First-principles data

formula  functional  minimum adsorbate–surface Ta–N distance [angstrom]  shortest bond from adsorbate Ta to surface Ta [angstrom]  minimum adsorbate–surface F–Ta distance [angstrom]  longest intra-adsorbate Ta-F bond length [angstrom]
TaF2 adsorbed on the N-terminated (10-11) surface of ε-TaN  rev-vdW-DF2  1.95  2.82  2.10  2.09